compound; system; method; remark; result
rearranged form of bare β-Si3N4(0001); one impact of a neutral 25 eV Br atom, incident along the normal, aimed at a point 0.1 Å from the highest Si atom, on a line that passes 0.10 Å from Si 0.6 Å below the top and 1.66 Å from N at the top, slab at 0 K, depths below the host's highest atom, negative above it; r²SCAN molecular dynamics; one trajectory, not a mean; "kinetic energy of the slab (at 68.2 fs) 5.99 eV; kinetic energy of the slab (at 106.8 fs) 5.91 eV; kinetic energy of the slab (at 136.5 fs) 7.37 eV; kinetic energy of the slab (at 164.2 fs) 9.62 eV; kinetic energy of the slab (at 228.3 fs) 7.37 eV; kinetic energy of the slab (at 269.9 fs) 5.67 eV"
silicon (100) (clean p(2×2) buckled-dimer starting surface, added fluorine coverage 13.5 nm⁻²); one impact of a neutral 25 eV Ar atom, incident along the normal, aimed at a point 0.1 Å from the highest atom, which is F, on a line that passes 0.10 Å from F 1.0 Å above the top and 1.01 Å from Si 0.2 Å below the top, slab at 0 K, depths below the host's highest atom, negative above it; r²SCAN molecular dynamics; one trajectory, not a mean; "kinetic energy of the slab (at 97.8 fs) 9.79 eV; kinetic energy of the slab (at 176.2 fs) 5.79 eV; kinetic energy of the slab (at 251.2 fs) 5.73 eV; kinetic energy of the slab (at 281.2 fs) 6.48 eV; kinetic energy of the slab (at 341.2 fs) 3.65 eV; kinetic energy of the slab (at 383.2 fs) 3.63 eV"
α-quartz SiO2(0001), geminal silanol density 9.7 nm⁻², loaded with 5.6 nm⁻² HF; one impact of a neutral 50 eV Ar atom, incident along the normal, aimed at a point 0.1 Å from the highest Si atom, on a line that passes 0.63 Å from O 3.1 Å above the top and 0.63 Å from H 2.6 Å above the top, slab at 0 K, depths below the host's highest atom, negative above it; r²SCAN molecular dynamics; "the total energy wasn't well conserved; one trajectory, not a mean"; "kinetic energy of the slab (at 25.7 fs) 23.29 eV; kinetic energy of the slab (at 33.1 fs) 21.67 eV; kinetic energy of the slab (at 48.7 fs) 21.90 eV; kinetic energy of the slab (at 99 fs) 24.50 eV; kinetic energy of the slab (at 202.9 fs) 19.44 eV; kinetic energy of the slab (at 243.6 fs) 15.77 eV"
Cl-covered GaN(0001), θ = 0.75 per top Ga atom; one impact of a neutral 15 eV Ar atom, incident along the normal, aimed at a point 0.1 Å from the middle of the widest gap between the top atoms, on a line that passes 0.89 Å from Ga 0.1 Å below the top and 0.96 Å from N 0.7 Å below the top, slab at 0 K, depths below the host's highest atom, negative above it; r²SCAN molecular dynamics; one trajectory, not a mean; kinetic energy of the slab (at 244.3 fs) 5.16 eV
free monolayer of h-BN; one impact of a neutral 25 eV Ar atom, incident along the normal, aimed at a point 0.1 Å from the highest B atom, on a line that passes 0.10 Å from B at the top and 1.38 Å from N at the top, slab at 0 K, depths below the host's highest atom, negative above it; r²SCAN molecular dynamics; one trajectory, not a mean; "kinetic energy of the slab (at 1.2 fs) 0.00 eV; kinetic energy of the slab (at 7.1 fs) 0.00 eV; kinetic energy of the slab (at 13 fs) 0.02 eV; kinetic energy of the slab (at 19.1 fs) 0.51 eV; kinetic energy of the slab (at 24.4 fs) 4.80 eV; kinetic energy of the slab (at 32.8 fs) 13.01 eV"
initially bare TiN(100), after adding 8.4 O per nm²; one impact of a neutral 25 eV Ar atom, incident along the normal, on a line that passes 1.91 Å from O 0.2 Å above the top and 0.89 Å from N 2.0 Å below the top, slab at 0 K, depths below the host's highest atom, negative above it; r²SCAN molecular dynamics; one trajectory, not a mean; "kinetic energy of the slab (at 39.2 fs) 4.31 eV; kinetic energy of the slab (at 129 fs) 8.18 eV; kinetic energy of the slab (at 208.9 fs) 6.56 eV; kinetic energy of the slab (at 258.9 fs) 6.71 eV; kinetic energy of the slab (at 334.5 fs) 4.69 eV; kinetic energy of the slab (at 376.6 fs) 4.03 eV"